{"compound": "Ta₃CN₂", "space_group": "P-6m2", "method": "LAK", "density of states within about 0.4 eV of the Fermi level [states/eV per atom]": 0.329}